First-principles data

With DFT-PBEsol, we obtain for double perovskite MgLa2ZrO6 (+1.5% uniaxial strain along [100]) a longest distance from Zr to its first shell of neighbours of 2.098 Å and a mean transverse strain of -0.479 %.
Calculations on monoclinic tantalum niobium tungsten arsenide TaNbW2As8 in Cm, #8 with DFT-r2SCAN yield a lattice constant a of 13.59 Å, a lattice constant b of 3.388 Å, a lattice constant c of 9.228 Å, a density of 9.768 g/cm³, a mean distance to the nearest neighbour of 2.579 Å and a β of the conventional cell of 96.71 °.
Calculations on hexagonal molybdenum rhenium telluride MoReTe4 in P-6m2, #187 (at 3 GPa) with rVV10 yield a lattice constant a of 3.593 Å, a lattice constant c of 13.46 Å, a density of 8.746 g/cm³, a mean distance to the nearest neighbour of 2.735 Å, a shortest distance from Mo to its first shell of neighbours of 2.755 Å and a longest distance from Mo to its first shell of neighbours of 2.755 Å.
Calculations on monoclinic magnesium cadmium zinc telluride MgCdZn2Te4 in Cm, #8 with DFT-PBE yield an electron effective mass of 0.09 electron masses.
With DFT-PBE, we obtain for tetragonal gallium aluminum tungsten oxide GaAlWO6 in P-42_1m, #113 a volume of 10.4 Å³ per atom.
Calculations on orthorhombic Au-Ga-Sn compound Au3Ga3Sn2 in Pmm2, #25 with DFT-PBE yield a density of states within about 0.2 eV of the Fermi level of 0.475 states/eV per atom.
Calculations on LiBaP in P-62m (+1.6% biaxial strain in the (0001) plane) with PBE+D3(BJ) yield a calculated band gap of 0.70 eV.
With DFT-PBEsol, we obtain for trigonal C1 Ge1 Pb2 in P3m1, #156 a calculated band gap of 0.00 eV.
Calculations on monoclinic tin tungsten oxide SnWO5 in Pm, #6 with DFT-PBE (remark: doubtful) yield a hole mass (harmonic mean over directions) of 2.179 m_e.
With DFT (LDA), we obtain for orthorhombic O9 Te1 W2 in Cmmm, #65 (+4.5% shear strain between [100] and [001]) a hole mass (harmonic mean over directions) of 1.681 m_e.
With SevenNet-0 (machine-learned potential), we obtain for orthorhombic hafnium tantalum silicide HfTaSi4 in Pmma, #51 (remark: without LO-TO splitting) a highest zone-center phonon of 390 cm⁻¹.
With GFN1-xTB (tight binding), we obtain for cubic scandium titanium nitride ScTi3N4 in Pm-3m, #221 (+2% biaxial strain in the (001) plane) a volume of 9.5 Å³ per atom.
With rSCAN, we obtain for hexagonal tungsten silicide WSi in P-6m2, #187 a density of states within about 0.2 eV of the Fermi level of 0.312 states/eV per atom and a mean Fermi velocity of 5.001 10⁵ m/s.
With PBE+D3(BJ), we obtain for WMoS2Te2 in Pm (+0.8% uniaxial strain along [010]) a lattice constant a of 5.997 Å, a lattice constant b of 3.302 Å, a lattice constant c of 12.99 Å, a density of 7.737 g/cm³, a mean distance to the nearest neighbour of 2.520 Å and a shortest distance from W to its first shell of neighbours of 2.387 Å.
Calculations on orthorhombic C1 Hf4 N3 in Cmmm, #65 (+0.5% biaxial strain in the (001) plane) with DFT-PBE yield a density of states within about 0.2 eV of the Fermi level of 0.275 states/eV per atom, an energy relative to the unstrained cell of 0.989 meV/atom and a mean in-plane stress, positive in tension of 2.595 GPa.
Calculations on a freestanding sheet of Mo2 S1 Se3 (+0.75% biaxial strain in its plane) with DFT-PBE (remark: doubtful) yield a hole mass (harmonic mean over directions) of 0.608 m_e.